First-principles data

formula & space group & case & method & remark & result \\
\hline
Ta3Nb2Au & P4/mmm & (101) surface, 12.6 Å film & PBEsol & - & density of states within about 0.2 eV of the Fermi level 0.968 states/eV per atom \\
Ta-Pt-Zn compound TaPtZn2 & P4mm & (110) facet, 4.0 Å film & HSE03+SOC & doubtful & density of states within about 0.2 eV of the Fermi level 0.559 states/eV per atom \\
Sc6FeSe2 & P-62m & (10-10) surface, 19.0 Å film & PBEsol & - & density of states within about 0.2 eV of the Fermi level 1.058 states/eV per atom \\
Mg-La-Zn compound Mg2LaZn2 & I4/mmm & - & r2SCAN+SOC & - & density of states within about 0.2 eV of the Fermi level 0.778 states/eV per atom \\
Cr-Rh compound Cr3Rh4 & I4/mmm & (100) facet, 5.3 Å film & HSE06 & doubtful: the cells may differ in a second way, such as a distortion that only some of them made, so their differences needn't come from the stated change & density of states within about 0.2 eV of the Fermi level 0.625 states/eV per atom \\
Nb-Rh-Al compound NbRh2Al3 & P4/mmm & (110) facet, 6.2 Å film & HSEsol+SOC & - & density of states within about 0.2 eV of the Fermi level 0.494 states/eV per atom \\
Sc-Ag-Ga compound Sc2Ag3Ga2 & Cmmm & - & HLE17 & - & density of states within about 0.2 eV of the Fermi level 0.615 states/eV per atom \\
iridium palladium germanide IrPdGe2 & Pmn2_1 & (010) facet, 11.1 Å film & r2SCAN & - & density of states within about 0.2 eV of the Fermi level 0.426 states/eV per atom \\
CrCo & Pmma & - & r2SCAN+rVV10 & - & density of states within about 0.2 eV of the Fermi level 1.037 states/eV per atom; mean Fermi velocity 3.141 10⁵ m/s \\
Cr-Mn-Al compound CrMnAl2 & - & (110) film, about 10 Å thick, with Cd for the outermost Al & WC & - & density of states within about 0.2 eV of the Fermi level 0.604 states/eV per atom \\
Mg-Pd-Cu compound Mg5PdCu4 & P4/mmm & (110) facet, 6.6 Å film & PBEsol & - & density of states within about 0.2 eV of the Fermi level 0.392 states/eV per atom \\
Sr3PdCu & - & (010) film, about 8 Å thick (on the ordered crystal's own axes), with Ba for the outermost Sr & PBEsol & - & density of states within about 0.2 eV of the Fermi level 0.769 states/eV per atom \\
Ir-Rh-Ni-Al compound IrRhNi2Al4 & P4/mmm & (110) facet, 8.3 Å film & PBEsol & doubtful & density of states within about 0.2 eV of the Fermi level 0.448 states/eV per atom \\
Sc-Pd-Ga compound Sc2PdGa3 & P6_3/mmc & (10-10) facet, 13.7 Å film & PBEsol & - & density of states within about 0.2 eV of the Fermi level 0.844 states/eV per atom \\
CaZn2Al2 & I4/mmm & (100) surface, 8.2 Å film & MS-PBEl & doubtful & density of states within about 0.2 eV of the Fermi level 0.430 states/eV per atom \\
Hf-Ru-Pd compound Hf3RuPd2 & P4/mmm & - & HISS & - & density of states within about 0.2 eV of the Fermi level 0.442 states/eV per atom \\
Sc-Hf-Ru-Co compound ScHfRuCo & F-43m & (110) facet, 8.9 Å film & vdW-DF3-opt1 & - & density of states within about 0.2 eV of the Fermi level 0.786 states/eV per atom \\
Pd-Al compound Pd8Al & - & (001) film, about 8 Å thick, with Si for the outermost Al & PBEsol & - & density of states within about 0.2 eV of the Fermi level 1.216 states/eV per atom \\
Ta-Rh-Ni-Zn compound TaRhNiZn & I-4m2 & - & WC & - & density of states within about 0.2 eV of the Fermi level 0.576 states/eV per atom; mean Fermi velocity 1.726 10⁵ m/s \\
Ta2CSeTe & P3m1 & - & HSE06+D3(BJ) & - & density of states within about 0.2 eV of the Fermi level 0.161 states/eV per atom \\
MnCo2Ga3 & P4/mmm & - & PBEsol & - & density of states within about 0.2 eV of the Fermi level 0.429 states/eV per atom; spin polarisation near the Fermi level -6.25 %; shear modulus (Hill average) 78.81 GPa; Young's modulus (Hill average) 205.7 GPa; elastic constant C11 289.6 GPa; elastic constant C12 107.3 GPa \\
Hf-Ti-Al compound HfTi2Al4 & I4/mmm & (101) facet, 4.1 Å film & r2SCAN+SOC & - & density of states within about 0.2 eV of the Fermi level 1.410 states/eV per atom \\
Ca-Ag-In-Ga compound Ca4Ag2InGa & R-3m & (11-20) facet, 7.8 Å film & r2SCAN+SOC & - & density of states within about 0.2 eV of the Fermi level 0.705 states/eV per atom \\
Nb3Au & P4/mmm & (110) surface, 4.8 Å film & optB88-vdW & doubtful & density of states within about 0.2 eV of the Fermi level 1.114 states/eV per atom \\
Ca2Ir2GaAl & C2/c & (001) surface, 4.2 Å film & PBEsol & doubtful & density of states within about 0.2 eV of the Fermi level 0.417 states/eV per atom \\
neodymium rhodium silicide NdRhSi3 & I4mm & (100) facet, 4.2 Å film & PBEsol+SOC & - & density of states within about 0.2 eV of the Fermi level 1.189 states/eV per atom; largest spin moment on one atom 3.063 μB; largest orbital moment on one atom, in size 2.162 μB \\
Zr-Rh-Zn compound ZrRh3Zn2 & P-3m1 & (10-10) facet, 11.3 Å film & r2SCAN & - & density of states within about 0.2 eV of the Fermi level 0.417 states/eV per atom \\
Pt-Cu compound Pt3Cu2 & R-3m & (10-11) facet, 9.4 Å film & r2SCAN & - & density of states within about 0.2 eV of the Fermi level 0.977 states/eV per atom \\
Ta-Au compound TaAu & - & (101) film, about 12 Å thick ({111} on the underlying cubic axes) & PBEsol & - & density of states within about 0.2 eV of the Fermi level 0.738 states/eV per atom \\
Ti4C2AsP & P-6m2 & (11-20) facet, 7.8 Å film & r2SCAN & - & density of states within about 0.2 eV of the Fermi level 0.393 states/eV per atom \\
TiTa2Ru4Al & - & (110) film, about 9 Å thick & SOGGA & - & density of states within about 0.2 eV of the Fermi level 0.576 states/eV per atom \\
Sr-Pt-In compound Sr2Pt2In & C2/c & (100) facet, 5.0 Å film & r2SCAN & doubtful & density of states within about 0.2 eV of the Fermi level 0.565 states/eV per atom \\